crystal  system  theory  shortest Mg-Mg bond length in the cluster [Å]  nearest-neighbour distance to surface O [Å]  Σq_Bader over the cluster atoms [e]  total Hirshfeld spin moment of the cluster [μB]  E_adh (vs. isolated cluster at its as-adsorbed geometry, positive if bound) [eV]
magnesium cluster (n = 2) on a bare monoclinic-phase HfO2(-111) substrate  most stable of the structures adsorbed flat  r²SCAN+rVV10  2.97  1.98  1.30  0.1  2.12